Calculated properties

crystal & space group & system & theory & remark & result \\
\hline
Ca2TaSnO6 & P4/mmm & same cell size and shape as Sr2TaSnO6 & DFT (PBE) & - & nearest-neighbor distance averaged over all atoms 2.197 Å; mean bond length between the Ca site and its 12 nearest neighbours 2.938 Å \\
Ge2N2O & Cmc21 & -3.6% biaxial strain in the (100) plane, other dimensions held & DFT (PBEsol) & - & nearest-neighbor distance averaged over all atoms 1.797 Å; d_min(O–first shell) 1.778 Å; longest O–X distance (X = first-shell neighbor) 1.778 Å \\
Al2PAs & P3m1 & +2% equibiaxial strain in (0001), other strain components zero & DFT-LDA & - & nearest-neighbor distance averaged over all atoms 2.404 Å; d_min(Al–first shell) 2.370 Å; longest Al–X distance (X = first-shell neighbor) 2.453 Å \\
Ni4GeSi3 & Pm & +3% equibiaxial strain in (001), other strain components zero & DFT (PBE) & - & nearest-neighbor distance averaged over all atoms 2.338 Å; d_min(Ni–first shell) 2.311 Å; longest Ni–X distance (X = first-shell neighbor) 2.900 Å \\
ZrHfGeN & R3m & ε = +3% along [0001], all other strain components zero & DFT (PBEsol) & - & nearest-neighbor distance averaged over all atoms 2.398 Å; d_min(N–first shell) 2.209 Å; longest N–X distance (X = first-shell neighbor) 2.290 Å \\
HfTeSe & - & nanosheet & DFT (PBEsol) & - & nearest-neighbor distance averaged over all atoms 2.719 Å; thickness t measured between outermost atomic centres 3.337 Å; lattice constant a 3.794 Å; mean bond length between the Te site and its 3 nearest neighbours 2.874 Å \\
CoNiGeSi & P4mm & +3% biaxial strain in the (100) plane, other dimensions held & DFT (PBEsol) & - & nearest-neighbor distance averaged over all atoms 2.407 Å; d_min(Co–first shell) 2.399 Å; longest Co–X distance (X = first-shell neighbor) 2.778 Å \\
PbGe & P3m1 & same cell size and shape as SnGe & DFT (PBE) & - & nearest-neighbor distance averaged over all atoms 2.616 Å; mean bond length between the Pb site and its 4 nearest neighbours 2.797 Å \\
MoNbN2 & P-6m2 & applied [0001]–[11-20] shear of +3.38% & DFT (PBEsol) & - & nearest-neighbor distance averaged over all atoms 2.127 Å; d_min(N–first shell) 2.110 Å; longest N–X distance (X = first-shell neighbor) 2.212 Å \\
Sc2CS & P3m1 & - & DFT (PBEsol) & doubtful & nearest-neighbor distance averaged over all atoms 2.195 Å; unit cell dimension c 6.338 Å \\
HgCdSe2 & P3m1 & same cell size and shape as HgMgSe2 & DFT (PBEsol) & - & nearest-neighbor distance averaged over all atoms 2.613 Å; mean bond length between the Cd site and its 4 nearest neighbours 2.609 Å \\
SnWO5 & Pm & +1% equibiaxial strain in (001), other strain components zero & DFT (PBEsol) & - & nearest-neighbor distance averaged over all atoms 1.903 Å; d_min(O–first shell) 1.804 Å; longest O–X distance (X = first-shell neighbor) 2.185 Å \\
HfMoSe3Te & P3m1 & +3% equibiaxial strain in (0001), other strain components zero & rev-vdW-DF2 & - & nearest-neighbor distance averaged over all atoms 2.668 Å; d_min(Hf–first shell) 2.637 Å; longest Hf–X distance (X = first-shell neighbor) 2.902 Å \\
Y6ScInN8 & P2/m & +1% equibiaxial strain in (001), other strain components zero & DFT (PBE) & - & nearest-neighbor distance averaged over all atoms 2.411 Å; d_min(N–first shell) 2.357 Å; longest N–X distance (X = first-shell neighbor) 2.476 Å \\
InAlO3 & R3m & ε = +1.6% along [0001], all other strain components zero & DFT (PBE) & - & nearest-neighbor distance averaged over all atoms 1.970 Å; d_min(Al–first shell) 1.892 Å; longest Al–X distance (X = first-shell neighbor) 1.939 Å \\
W2Ta & Fmmm & same cell size and shape as W2Mo & DFT (PBE) & - & nearest-neighbor distance averaged over all atoms 2.721 Å; mean bond length between the Ta site and its 8 nearest neighbours 2.764 Å \\